crystal, method, remark, "forward barrier on the proposed reaction coordinate, measured from the adsorbed reactant [eV]"
the reaction SiHBr* → SiH* + Br* on Mo(321), rev-vdW-DF2, "this method missed its lab check; no saddle, as the path falls straight to the products", 0.08
Al(CH3)2F* dissociation into Al(CH3)F* and CH3* on W(110), r2SCAN+rVV10//rev-vdW-DF2, "the same calculation in rev-vdW-DF2 missed its lab check; a bond is so stretched that an adsorbate may be little more than its pieces; no saddle, as the path falls straight to the products; the top lies below the separated reactants or products", -0.02
Nb(CH3O)4(ads) → Nb(CH3O)3(ads) + CH3O(ads) on NbSi2(10-12) with Si termination, RPBE//rev-vdW-DF2, no saddle was found on the path; the top lies below the separated reactants or products, -0.07
the reaction SiHBr2* → SiHBr* + Br* on Si-terminated TaSi2(10-12), rev-vdW-DF2, this method missed its lab check; no saddle was found on the path, 0.03